formula, space group, theory, remark, result
HfPdNi2Ge2, P4mm, PBEsol, doubtful, "ħω_p,c 2.740 eV"
Rh2CuAl, Fm-3m, OFR2, -, average DOS within approximately ±0.2 eV of the Fermi level 0.962 states/eV per atom; average band velocity magnitude at E_F 3.585 10⁵ m/s